Simulation summary

With transition-state theory on rev-vdW-DF2//r2SCAN+rVV10 (no better than guessing on published processes), we obtain for the initial uptake of MoO2Br2 after the inhibitor acetylacetone (enol) (100 Pa; a layer with a one-molecule gap in each cell wherever it stays) on clean molybdenum (110) versus OH-terminated amorphous SiO2 (4.1 OH/nm²) (gas-phase precursor at a pressure of 10 Pa) (remark: this method missed its lab check on sticking probabilities; first steps on ideal surfaces, not a film's selectivity; one patch of a glass that a learned potential made; the limits are for a further step that takes 1 s or no time; the slab has a lower form; this approach missed its lab check on selectivity; uptake on Mo(110) may be too high) a lower limit of log10 of the uptake rate on Mo(110) over that on SiO2 (250 °C) of 3.4, a lower limit of log10 of the uptake rate on Mo(110) over that on SiO2 (400 °C) of 3.8, a lower limit of log10 of the uptake rate on Mo(110) over that on SiO2 (550 °C) of 4.0, a upper limit of log10 of the uptake rate on Mo(110) over that on SiO2 (250 °C) of 6.5, a upper limit of log10 of the uptake rate on Mo(110) over that on SiO2 (400 °C) of 6.2 and a upper limit of log10 of the uptake rate on Mo(110) over that on SiO2 (550 °C) of 6.0.